Mg+Si co-substituted rocksalt Al0.67Sc0.33N (cation-site fractions: 8.33% Mg, 8.33% Si), stress-free, one quasi-random Al24Sc16Si4Mg4N48 cell by r2SCAN+rVV10 (remark: not checked against measurements) → a lattice parameter 4.222 Å
a-In–Ga–Zn–O with cation ratio In:Ga:Zn = 1:3:6, Zn atom (bonded to 4 O; 2.59 Å from the defect) at interstitial H (charge +1; as a hydroxyl; nearest metals Ga at 2.4 Å, Ga at 2.5 Å, Zn at 2.6 Å, Zn at 2.7 Å and Ga at 2.9 Å) by HSE06 on r2SCAN geometries (remark: such values missed their lab check; a learned potential made the glass) → ⁶⁷Zn NQCC (C_Q) -15.9 MHz
a-In–Ga–Zn–O with cation ratio In:Ga:Zn = 4:1:1, O atom (bonded to 3 In; 3.39 Å from the defect) at interstitial H (charge -1; as a hydroxyl; nearest metals In at 2.6 Å, In at 2.6 Å, In at 2.7 Å, Ga at 3.1 Å and In at 3.1 Å) by r2SCAN meta-GGA (remark: not checked against measurements; a learned potential made the glass; metals trap two of the electrons, and in HSE06 such forms are almost never as stable as charge +1; includes a lasting rearrangement of the glass; without the cell's charged background, about 0.2 eV higher per unit of positive charge; with the core hole its sign may differ) → initial-state O 1s core-level shift (CLS) from the mean O binding energy in the defect-free film -0.43 eV, defect-induced initial-state shift in the O 1s binding energy of the same atom 0.12 eV
the aqueous cleavage of the Si-Si bond of SiH(NH2)2-SiH3 (a cluster model of silicon-rich nitride) by F⁻, 3 further explicit waters, etchant at 1 mol/L, associative path by ωB97M-V/SMD//B3LYP-D4 (remark: this method missed its lab check) → electronic energy of the product complex relative to the isolated reactants -144.2 kJ/mol